Calculated properties

At the DFT-LDA level, a 2D sheet of monoclinic NbWS4 [Cm, No. 8] (1 layer) shows an electronic density of states near the Fermi level (within about 0.2 eV) of 0.460 states/eV per atom.
According to revPBE, the (110) surface of MoB4 [Immm] (10.1 Å film) has an electronic density of states near the Fermi level (within about 0.2 eV) of 0.242 states/eV per atom.
According to MS2, the (001) surface of ZrGe2 [Cmcm] (9.4 Å film) (remark: doubtful) has an electronic density of states near the Fermi level (within about 0.2 eV) of 0.342 states/eV per atom.
According to DFT (PBE), a (11-20)-oriented rhombohedral HfNbCN surface [R3m, No. 160] (9.6 Å film) (remark: doubtful) has an electronic density of states near the Fermi level (within about 0.2 eV) of 0.294 states/eV per atom.